Simulation summary

compound  space group  theory  result
BiOF  Pbcm, no. 57  r2SCAN  elastic stiffness C44 43.7 GPa; elastic stiffness C55 15.5 GPa; elastic stiffness C66 22.0 GPa
PdAg  C2/m, no. 12  r2SCAN  abs. cross section per particle volume (small sphere in water, 400–700 nm) 20 μm²/μm³; abs. cross section per particle volume (small sphere in water, 700–1350 nm) 5.6 μm²/μm³
Nb2MoMn  Pmma, no. 51  r2SCAN  Nb-4d N(EF) per eV per Nb atom 0.46; Mo-4d N(EF) per eV per Mo atom 0.35; Mn-3d N(EF) per eV per Mn atom 0.67
La3BiPN  P2_1/m, no. 11  r²SCAN+rVV10  5d-projected electron count per La site in the occupied bands 1.8; DOS-weighted average of E − EF over occupied La 5d states -2.47 eV; 4f-projected electron count per La site in the occupied bands 0.2; DOS-weighted average of E − EF over occupied La 4f states -1.76 eV; 6s-projected electron count per Bi site in the occupied bands 1.6; DOS-weighted average of E − EF over occupied Bi 6s states -10.09 eV
Sc4RhGa3  P4/mmm, no. 123  r2SCAN  modulus of elasticity in shear 38.8 GPa; E-modulus 103 GPa; lateral contraction ratio ν 0.32; calculated density 5.63 g/cm³; bulk modulus (K) 95.5 GPa; A^U 2.9
C14H30CoN2O16  P-1  r²SCAN+U+rVV10  band gap pressure coefficient -163 meV/GPa; calculated dE_g/d ln V 4.65 eV; calculated volume deformation potential of the minimum direct band gap 4.62 eV; bulk modulus (K) 28.5 GPa
La2HfCo  Pnma  r2SCAN  abs. cross section per particle volume (small sphere in water, 400–700 nm) 13 μm²/μm³; abs. cross section per particle volume (small sphere in water, 700–1350 nm) 3.9 μm²/μm³
RaSrLaBiO6  P-1, no. 2  r2SCAN  5d-projected electron count per La site in the occupied bands 1.3; occupied La 5d band centre relative to the VBM -1.94 eV; 4f-projected electron count per La site in the occupied bands 0.3; occupied La 4f band centre relative to the VBM -0.96 eV; 6s-projected electron count per Bi site in the occupied bands 1.0; occupied Bi 6s band centre relative to the VBM -7.87 eV